* F_O defect in amorphous InGaZnO4, O site, original bond lengths Ga–O 1.89 Å, Zn–O 2.07 and 2.15 Å, In–O 2.13 Å, EF at the CBM, referenced to ½F2 and ½O2: HSE06 (relaxed in HSE06) (remark: a learned potential made the glass; not checked against measurements; one site in one model) E_f (q = +1) -0.97 eV
* COOH(ads) on F-precovered Mo(110) with an F areal density of 10.7 × 10^14 cm⁻², slab cell with a surface area of 1.12 nm²: optB88-vdW//rev-vdW-DF2 (remark: the same calculation in rev-vdW-DF2 missed its lab check on clean surfaces; the layer rearranges into a higher form than its reference, and a lower one may exist; the layer has a lower arrangement that the search missed) formation energy E_f with respect to gaseous H2O, CH4 and H2 0.51 eV, ΔΔE_ads vs. clean surface (positive = weaker binding) 0.00 eV
* COH adsorbed on Ru(10-11): rev-vdW-DF2 (remark: this method missed its lab check) formation energy E_f with respect to gaseous CH4, H2O and H2 0.48 eV
* CH3N(C)CH3 on Rh(111): RPBE//rev-vdW-DF2 (remark: the same calculation in rev-vdW-DF2 missed its lab check) formation energy E_f with respect to gaseous CH4, NH3 and H2 3.29 eV